compound	symmetry	theory	cell volume per atom [Å³/atom]
BSCl	P63mc, hexagonal	HSE06+D3	16.3
NaSm3SiTe3S4	P63, hexagonal	HSE06	25.3
Ge2Se3	R-3m, rhombohedral	r²SCAN+rVV10	22.1
Sr3SnI2	Fddd	r²SCAN+rVV10	40.3
ordered inverse spinel magnesium orthostannate	P4122, tetragonal	r²SCAN	11.5
NiBe2Al4	Cmcm, orthorhombic	PBEsol	12.6
MgTe7	C2, monoclinic	r²SCAN	36.0
Sc4Pd3AuHg4	P4mm	r²SCAN	18.7